Calculated properties

| compound | symmetry | functional | result |
|---|---|---|---|
| NaLaO2 | I41/amd | r2SCAN meta-GGA | high-frequency relative permittivity 3.64; lowest optic-mode frequency ω_opt,min 79 cm-1; frequency of the highest optical mode at the Γ point (LO–TO splitting included) 556 cm-1; ν(Na) for oscillation in unison with its own images 189 cm-1 |
| wolframite-type ScTaO4 | - | r2SCAN meta-GGA | high-frequency relative permittivity 4.66; lowest Γ-point optical vibrational wavenumber 116 cm-1; frequency of the highest optical mode at the Γ point (LO–TO splitting included) 835 cm-1 |
| Rb2BaTa2O7 | No. 139 | r2SCAN meta-GGA | high-frequency relative permittivity 3.97; lowest Γ-point optical vibrational wavenumber 60 cm-1; frequency of the highest optical mode at the Γ point (LO–TO splitting included) 814 cm-1; lowest polar phonon frequency 87 cm-1; static birefringence Δn(0) 4.86 |
| Ba2OBr2 | No. 72 | r2SCAN meta-GGA | high-frequency relative permittivity 3.25; lowest Γ-point optical vibrational wavenumber 58 cm-1; frequency of the highest optical mode at the Γ point (LO–TO splitting included) 408 cm-1; average frequency of the IR-active modes 87 cm-1 |
| LiPa3S8 | Amm2 | r2SCAN meta-GGA | high-frequency relative permittivity 9.24 |
| Nd2Ti2O7 | No. 122 | r2SCAN meta-GGA | high-frequency relative permittivity 5.43; lowest Γ-point optical vibrational wavenumber -39 cm-1; frequency of the highest optical mode at the Γ point (LO–TO splitting included) 749 cm-1 |
| ScOF | Pmmn | r2SCAN meta-GGA | high-frequency relative permittivity 3.48 |
| CaB2O4-I | - | HSE06 hybrid DFT | high-frequency relative permittivity 2.61; lowest Γ-point optical vibrational wavenumber 75 cm-1; frequency of the highest optical mode at the Γ point (LO–TO splitting included) 1623 cm-1 |
| SbSeI | No. 156 | r2SCAN meta-GGA | high-frequency relative permittivity 11.26 |
| HgHfF6 | No. 148 | r2SCAN meta-GGA | high-frequency relative permittivity 2.40; lowest Γ-point optical vibrational wavenumber 78 cm-1; frequency of the highest optical mode at the Γ point (LO–TO splitting included) 618 cm-1 |
| Hf7O10F8 | P21/m | HSE06 hybrid DFT | high-frequency relative permittivity 3.19; lowest Γ-point optical vibrational wavenumber 23 cm-1; frequency of the highest optical mode at the Γ point (LO–TO splitting included) 887 cm-1 |
| CdSiP2 | No. 33 | r2SCAN meta-GGA | high-frequency relative permittivity 9.50; lowest Γ-point optical vibrational wavenumber 59 cm-1; frequency of the highest optical mode at the Γ point (LO–TO splitting included) 516 cm-1 |